DFT results

Crystal; Theory; Remark; 0 K thermochemical threshold energy [eV]
gas-phase electron-impact dissociative ionization e + HfHF2 → HfHF⁺ + F + 2e; r2SCAN-D4//ωB97X-D3(BJ); not checked against measurements; 14.28
the gas-phase dissociative electron attachment e⁻ + IrHF2 → IrHF⁻ + F; ωB97M-V//ωB97X-D3(BJ); not checked against measurements; 2.12
gas-phase dissociative electron attachment e⁻ + TeCl(NMe2) → TeCl + NMe2⁻; r2SCAN-D4//ωB97X-D3(BJ); not checked against measurements; 1.39
gas-phase dissociative electron attachment e⁻ + SiH2MeCl → SiH2Cl + CH3⁻; PBE0-D3(BJ)//ωB97X-D3(BJ); not checked against measurements; 3.82
the gas-phase dissociative electron attachment e⁻ + Hf(SiH3)(OMe)3 → Hf(OMe)3 + SiH3⁻; B2GP-PLYP-D3(BJ)//ωB97X-D3(BJ); not checked against measurements; 1.71
the gas-phase dissociative ionization e⁻ + TaCl3(OMe) → TaCl2(OMe) + Cl⁺ + 2 e⁻; PBE0-D3(BJ)//ωB97X-D3(BJ); not checked against measurements; 17.32
gas-phase ion-pair dissociation e⁻ + SiClBr → SiBr⁺ + Cl⁻ + e⁻; CCSD(T)//ωB97X-D3(BJ); not checked against measurements; 8.08
gas-phase dissociative electron attachment e⁻ + ZrCl4(OMe2) → ZrCl3(OMe2)⁻ + Cl; PBE0-D3(BJ)//ωB97X-D3(BJ); "not checked against measurements; a ground state's spin is unsure"; 3.99